| Compound | Symmetry | Case | Theory | Surface energy [J m-2] |
|---|---|---|---|---|
| CoFe5 | Cmmm | (0 2 1)-oriented surface | r2SCAN | 2.76 |
| defect chalcopyrite In2CdTe4 | I-4 | (1 0 3)-oriented surface | r²SCAN+rVV10 | 0.51 |